Simulation summary

Within r2SCAN meta-GGA, RuYGe (space group I4/mmm, no. 139) is found to have an average net Bader charge per Y atom of 1.65 e, an average net Bader charge per Ru atom of -0.73 e and an average net Bader charge per Ge atom of -0.92 e. Within r²SCAN+rVV10, Np₂CdCs₂S₆ (space group C2/m, no. 12) is found to have an average net Bader charge per Cs atom of 0.82 e, an average net Bader charge per Cd atom of 1.02 e, an average net Bader charge per Np atom of 2.06 e and an average net Bader charge per S atom of -1.13 e. ZrTa2P (space group Cmcm) was studied in r2SCAN meta-GGA, where its average net Bader charge per Zr atom equals 1.31 e, its average net Bader charge per Ta atom equals 0.26 e and its average net Bader charge per P atom equals -1.83 e. B₄P₂Br₄ (space group P2₁/c, no. 14) was studied in r²SCAN+rVV10, where its average net Bader charge per B atom equals 0.60 e, its average net Bader charge per P atom equals -0.01 e and its average net Bader charge per Br atom equals -0.59 e. Within r2SCAN meta-GGA, Hf3Cu4Sn4 (space group I-42m) is found to have an average net Bader charge per Hf atom of 1.56 e, an average net Bader charge per Cu atom of -0.85 e and an average net Bader charge per Sn atom of -0.32 e. LaMgAuGa (space group F-43m) was studied in r2SCAN meta-GGA, where its average net Bader charge per La atom equals 1.40 e, its average net Bader charge per Mg atom equals 1.49 e, its average net Bader charge per Au atom equals -1.71 e and its average net Bader charge per Ga atom equals -1.18 e. Mg₂La₂Ca (space group Cmcm, no. 63) was studied in r2SCAN meta-GGA, where its average net Bader charge per Ca atom equals 1.20 e, its average net Bader charge per La atom equals 0.20 e and its average net Bader charge per Mg atom equals -0.80 e. Within r2SCAN meta-GGA, CaB₂O₄ (space group Cc, no. 9) is found to have an average net Bader charge per Ca atom of 1.66 e, an average net Bader charge per B atom of 2.41 e and an average net Bader charge per O atom of -1.62 e. Within r²SCAN+U, RaMoF5 (space group P212121) is found to have an average net Bader charge per Ra atom of 1.80 e, an average net Bader charge per Mo atom of 2.14 e and an average net Bader charge per F atom of -0.79 e. Within r2SCAN meta-GGA, HfTiAg2Ge4 (space group P4mm) is found to have an average net Bader charge per Hf atom of 1.55 e, an average net Bader charge per Ti atom of 1.33 e, an average net Bader charge per Ag atom of -0.20 e and an average net Bader charge per Ge atom of -0.62 e. Sn₃CuTi₁₂ (space group Pmmm, no. 47) was studied in r2SCAN meta-GGA, where its average net Bader charge per Ti atom equals 0.60 e, its average net Bader charge per Cu atom equals -1.83 e and its average net Bader charge per Sn atom equals -1.81 e. Yb2ZnSe4 (space group Fd-3m) was studied in r²SCAN+rVV10, where its average net Bader charge per Yb atom equals 1.75 e, its average net Bader charge per Zn atom equals 0.90 e and its average net Bader charge per Se atom equals -1.10 e. Within r2SCAN meta-GGA, RbYN₄H₈ (space group C2/c, no. 15) is found to have an average net Bader charge per Rb atom of 0.84 e, an average net Bader charge per Y atom of 2.22 e, an average net Bader charge per N atom of -1.39 e and an average net Bader charge per H atom of 0.31 e. MnNi5 (space group P4/mmm) was studied in r2SCAN meta-GGA, where its average net Bader charge per Mn atom equals 0.50 e and its average net Bader charge per Ni atom equals -0.10 e. Within r²SCAN+U, Co₃Cd₂O₈ (space group P1̄, no. 2) is found to have an average net Bader charge per Cd atom of 1.40 e, an average net Bader charge per Co atom of 1.67 e and an average net Bader charge per O atom of -0.98 e. Ba2CaGa3Sn4 (space group P-4m2) was studied in r2SCAN meta-GGA, where its average net Bader charge per Ba atom equals 1.25 e, its average net Bader charge per Ca atom equals 1.32 e, its average net Bader charge per Ga atom equals -0.33 e and its average net Bader charge per Sn atom equals -0.71 e.